formula; space group; system; functional; remark; result
Sc6As4TeS; C2/m; -; r²SCAN; -; "shortest As–neighbor distance in the first coordination shell 2.661 angstrom; maximum distance from As to its first-shell neighbors 2.762 angstrom"
HfZr2N; Immm; -; PET-OMat-S (machine-learned potential); -; lowest Γ-point phonon frequency excluding acoustic modes (imaginary reported as negative) 124.8 cm-1
Zr3NiO; Cmcm; (001) biaxial strain, ε = -2%; PET-MAD-S 1.6 (machine-learned potential); -; "E(ε) − E(0) 10.89 meV atom⁻¹; mean in-plane stress σ∥ (positive = tensile) -5.535 GPa"
BaYCu2Ga2; P-3m1; +2.4% uniaxial strain along [1-100]; MS2; -; density of states within about 0.2 eV of the Fermi energy 0.664 states/eV per atom
Ba2Pd4AuP3; P-4m2; -; AM05; -; density of states within about 0.2 eV of the Fermi energy 0.479 states/eV per atom
Cr3Si-type Nb3Si; -; (111) biaxial strain, ε = -1.2%; PBEsol; -; "density of states within about 0.2 eV of the Fermi energy 1.264 states/eV per atom; E(ε) − E(0) 4.636 meV atom⁻¹; mean in-plane stress σ∥ (positive = tensile) -3.836 GPa"
Ga4BP4Sb; R3m; -; r²SCAN; -; volume per atom 20 Å³/atom
Ni2CoCuSn4; P-3m1; -; HSE06; -; calculated bandgap energy 0.0 eV
Sr3Sc2TiO9; P-3m1; -; MACE-MPA-0 (machine-learned potential); without LO-TO splitting; ω_max(Γ) 686 cm-1
ordered Hf0.75Ti0.25Fe2; R3m; -; PET-OMat-S (machine-learned potential); -; "arithmetic mean of the Voigt and Reuss shear moduli 66.83 GPa; Young's modulus (Voigt–Reuss–Hill average) 167.7 GPa; elastic stiffness constant C11 208.2 GPa; elastic stiffness constant C12 70.09 GPa; elastic stiffness constant C13 63.07 GPa; elastic stiffness constant C33 215.6 GPa"
KCu4As3; P4/mmm; -; r²SCAN; -; calculated bandgap energy 0.0 eV
B2 NiMn; Pm-3m; -; RPA@PBEsol; doubtful: it includes the strain energy of another functional's geometry; formation enthalpy -0.2 eV/atom
La2Cu3Al4Ge; P-4m2; -; mBEEF; doubtful: it includes the strain energy of another functional's geometry; formation enthalpy -0.5 eV/atom
Cs2PuCl6; P-3m1; -; PBEsol; -; lowest Γ-point phonon frequency excluding acoustic modes (imaginary reported as negative) 38.39 cm-1
Sc2Ir; I4/mcm; -; r²SCAN; -; density of states within about 0.2 eV of the Fermi energy 1.081 states/eV per atom
PbCd2SnTe4; Pmmm; -; SevenNet-l3i5 (machine-learned potential); -; incompressibility 43 GPa
ScZn3AlO6; R3m; pressurized to 3 GPa; evGW0@r2SCAN; -; calculated min. direct gap 4.548 eV
Ga6AlP3As4; Imm2; -; PET-MAD-S 1.6 (machine-learned potential); -; formation enthalpy -0.5 eV/atom
Sc5Co4Ga; P4/mmm; -; r²SCAN; -; volume per atom 16 Å³/atom
In2HfBr2I4; C2/m; (100) biaxial strain, ε = -1.5%; HSE06; -; "cell parameter a 13.57 angstrom; b-axis length 8.030 angstrom; length of lattice vector c 8.033 angstrom; ρ_calc 5.029 g/cm^3; mean nearest-neighbor separation 2.890 angstrom; shortest Hf–neighbor distance in the first coordination shell 2.569 angstrom"
MgScIn6; P4/mmm; -; PET-OMat-S (machine-learned potential); without LO-TO splitting; ω_max(Γ) 162 cm-1
TiMoTaC3; P3m1; pressurized to 4 GPa; vdW-DF3-opt2; -; volume per atom 10 Å³/atom
BaSi7P10; P1; (001) biaxial strain, ε = -0.8%; PBE0; -; calculated bandgap energy 2.0 eV
Pb3O4; Pbam; (001) biaxial strain, ε = -1%; HSE12s; -; average electron effective mass 0.47 m0